First-principles data

## gaseous MgCl(NEtMe)⁻, doublet, anion of: chloro(ethylmethylamido)magnesium
ωB97X-D3(BJ) results
vibrational zero-point energy: 2.995 eV

## gaseous CoCp(C2Me2)(CO), name: (2-butyne)(carbonyl)(cyclopentadienyl)cobalt
ωB97X-D3(BJ) results
vibrational zero-point energy: 4.926 eV